DFT results

* single Ir adatom at an A step (with a square microfacet) of Ru(0001): transition-state theory on r²SCAN+rVV10 with PBEsol's prefactor (remark: this method missed its lab check on barriers; the slab's magnetism may be an artefact) per-path rate constant for hopping along the foot of the step at 25 °C 4.5e-09 s⁻¹, per-path rate constant for hopping along the foot of the step at 100 °C 7.4e-05 s⁻¹, per-path rate constant for hopping along the foot of the step at 250 °C 4.7 s⁻¹, per-path rate constant for hopping along the foot of the step at 400 °C 2200 s⁻¹
* BO adsorbed on Mo(110): optB88-vdW//rev-vdW-DF2 (remark: the same calculation in rev-vdW-DF2 missed its lab check) formation energy referenced to gas-phase BH₃, H₂O and H₂ -2.54 eV
* bare W(110), C atom (bonded to 2 H and C, and to 3 W of the surface) of intact adsorbed (2,4-dimethylpentadienyl)(ethylcyclopentadienyl)ruthenium, coverage 0.88 per nm²: r²SCAN+rVV10 (remark: partly dissociated, with a bond stretched by over 18%) shortest C-H bond distance 1.13 Å, largest bonded C–H distance 1.16 Å, C-C bond distance 1.49 Å, shortest C–W_surf bond distance 2.30 Å, length of the longest bond from carbon to surface tungsten 2.51 Å, height relative to the topmost heavy atom of the surface before adsorption 1.8 Å
* amorphous InGaZnO4, O atom (bonded to 2 In and 1 Ga; 2.99 Å from the defect) at interstitial H (charge -1; as a hydroxyl; nearest metals Ga at 2.2 Å, Ga at 2.5 Å, Ga at 2.7 Å, Zn at 2.8 Å and In at 3.0 Å): r2SCAN (remark: such values missed their lab check; a learned potential made the glass; metals trap two of the electrons, and in HSE06 such forms are almost never as stable as charge +1; includes a lasting rearrangement of the glass) oxygen-17 quadrupolar coupling C_Q 5.60 MHz, electric-field-gradient (EFG) asymmetry η 0.30
* amorphous indium zinc oxide with an atomic In:Zn ratio of 1:3, Zn atom (bonded to 5 O; 3.90 Å from the defect) at an O vacancy (charge 0; the missing O was bonded to 1 In and 3 Zn; nearest metals Zn at 1.6 Å, Zn at 1.8 Å, In at 1.9 Å, Zn at 3.1 Å and Zn at 3.2 Å): LAK on r²SCAN geometries (remark: such values missed their lab check; a learned potential made the glass; it may ionize in a larger cell) QCC C_Q for Zn-67 -17.0 MHz
* amorphous indium gallium zinc oxide with an atomic ratio of In:Ga:Zn = 3:1:2, O atom (neighbours Zn at 1.79 Å (which has 3 O), In at 2.06 Å (5 O), In at 2.06 Å (5 O); 3.19 Å from the defect) at an O vacancy (charge +2; the missing O was bonded to 2 In, 1 Ga and 1 Zn; nearest metals In at 2.1 Å, In at 2.3 Å, Ga at 2.4 Å, Zn at 2.9 Å and Ga at 3.3 Å): r²SCAN with half a core hole (remark: such values missed their lab check; a learned potential made the glass; includes a lasting rearrangement of the glass) shift in the O K-edge absorption threshold with respect to the same atom without the defect 0.03 eV, O K-edge absorption centroid shift relative to the same atom without the defect 0.15 eV
* 2H-tungsten diselenide, nitrogen interstitial (Nᵢ): HSE06 N–Se nearest-neighbour bond length for charge +1 1.84 Å, N–Se nearest-neighbour bond length for charge -1 1.87 Å
* monoclinic hafnium oxide (P2₁/c, No. 14), boron at the hafnium position (BHf), charge 0, spin 1/2, about C1 symmetry, nucleus: Hf with 7 O at 2.03 to 2.25 Å, 4.22 Å from the atom with the most spin: PBEsol on HSE06 geometries Voronoi spin population of the atom 0.009 electrons